A Ga atom (bonded to 4 O; 3.16 Å from the defect) at an O vacancy holding one H (charge -1; as H on metal; the missing O was bonded to 2 Ga and 1 Zn; nearest metals Ga at 1.9 Å, Zn at 2.1 Å, Ga at 2.6 Å, Zn at 3.0 Å and Zn at 3.1 Å) in amorphous Ga-Zn-O with Ga:Zn = 1:1 was studied in LAK on r2SCAN geometries (remark: such values missed their lab check; a learned potential made the glass; metals trap two of the electrons), where its ⁷¹Ga C_Q equals 17.7 MHz.